r2SCAN+rVV10 gives a Ga2O3 monolayer (α-In2Se3 prototype) (polar initial geometry, 4-coordinated metal lower and 6-coordinated metal upper, then relaxed) (remark: not checked against measurements) a vacuum-aligned VBM at K (upper-side vacuum) of -8.976 eV and a CBM energy at the Γ point referenced to the top-surface vacuum level of -7.047 eV. BEEF-vdW + harmonic transition-state theory on rescaled rev-vdW-DF2 geometries and vibrations predicts that C diffusion toward the bulk at the Mo(100) surface (C areal density 1.3 nm⁻², from the energetically preferred site in the top 2.15 Å to that 2.15–4.3 Å below the surface) (remark: the same calculation in rev-vdW-DF2 missed its lab check) has a log10 k (k in s⁻¹) at 200 °C of -7.8, a log10 k (k in s⁻¹) at 300 °C of -4.2 and a log10 k (k in s⁻¹) at 400 °C of -1.6.